DFT results

crystal & symmetry & case & observed & theory & remark & result \\
\hline
BiO3Y & R3c, #161 & - & - & DFT (r2SCAN) & - & mean high-frequency relative permittivity 4.873; n_avg (long-wavelength limit, mean over directions) 2.208; birefringence Δn (ne − no) -0.035 \\
CaGeO7SiZr & P1, #1 & - & - & N12 & - & mean high-frequency relative permittivity 3.374; n_avg (long-wavelength limit, mean over directions) 1.837 \\
Mg2O7Sb2 & C2/m, #12 & - & - & DFT (r2SCAN) & - & mean high-frequency relative permittivity 3.208; n_avg (long-wavelength limit, mean over directions) 1.791 \\
O8SiSnZn4 & I-4, #82 & - & - & DFT (PBEsol) & - & mean high-frequency relative permittivity 4.047; n_avg (long-wavelength limit, mean over directions) 2.012 \\
O8TaVZn3 & Cmc21, #36 & - & - & DFT (PBEsol) & - & mean high-frequency relative permittivity 4.621; n_avg (long-wavelength limit, mean over directions) 2.150 \\
LiNiScSi & F-43m, #216 & - & - & DFT (r2SCAN) & doubtful & mean high-frequency relative permittivity 18.74; n_avg (long-wavelength limit, mean over directions) 4.329 \\
FH2K2Na & Cm, #8 & (001) biaxial strain, ε = +1.2% & - & r2SCAN+D3(BJ) & - & mean high-frequency relative permittivity 2.415; n_avg (long-wavelength limit, mean over directions) 1.554 \\
AsCl4Rb & C2, #5 & - & - & DFT (r2SCAN) & - & mean high-frequency relative permittivity 2.794; n_avg (long-wavelength limit, mean over directions) 1.672 \\
BiBr3Cl3CsHg & P1, #1 & at the lattice parameters of RbHgBiBr3Cl3 & - & SOGGA & - & mean high-frequency relative permittivity 3.534; n_avg (long-wavelength limit, mean over directions) 1.880 \\
CdS & P63mc, #186 & under an applied pressure of 10 GPa & CdS (phase not stated) at ambient pressure: refractive index = 2.5 (average index, visible); CdS (wurtzite, P63mc) at ambient pressure: electronic permittivity = 5.32 (298 K) & r2SCAN+D3(BJ) & - & mean high-frequency relative permittivity 5.463; n_avg (long-wavelength limit, mean over directions) 2.337 \\
Na2ZnSiS4 & I-4 & - & - & r2SCAN+D3(BJ)-ATM & - & mean high-frequency relative permittivity 4.099; n_avg (long-wavelength limit, mean over directions) 2.025; birefringence Δn (ne − no) -0.005 \\
AgCd2GaS3Se & Cm, #8 & - & - & DFT (PBEsol) & doubtful & mean high-frequency relative permittivity 7.400; n_avg (long-wavelength limit, mean over directions) 2.720 \\